amorphous InGaZnO4 cooled from the melt at 270 K/ps, O atom (neighbours Ga at 1.81 Å (which has 3 O), Zn at 2.00 Å (4 O), In at 2.07 Å (6 O); 2.91 Å from the defect) at interstitial H (charge -1; as H on metal; nearest metals Ga at 1.6 Å, Zn at 3.0 Å, In at 3.0 Å, Zn at 3.1 Å and Ga at 3.2 Å) | LAK on r2SCAN geometries (remark: such values missed their lab check; a learned potential made the glass; usually not the lowest form at this charge; includes a lasting rearrangement of the glass) | quadrupole coupling C_Q of ¹⁷O: 4.85 MHz | field-gradient asymmetry η: 0.44